Simulation summary

Crystal, Symmetry, Theory, Result
Pd(AsF6)2, P-1, r²SCAN+rVV10, per-axis rms displacement of Pd atoms from equilibrium at 298 K 0.112 angstrom; per-axis rms displacement of As atoms from equilibrium at 298 K 0.119 angstrom; per-axis rms displacement of F atoms from equilibrium at 298 K 0.153 angstrom
Sn2BeMgAs4, "I-4, #82", r²SCAN+rVV10, per-axis rms displacement of Mg atoms from equilibrium at 298 K 0.110 angstrom; per-axis rms displacement of Be atoms from equilibrium at 298 K 0.108 angstrom; per-axis rms displacement of Sn atoms from equilibrium at 298 K 0.096 angstrom; per-axis rms displacement of As atoms from equilibrium at 298 K 0.096 angstrom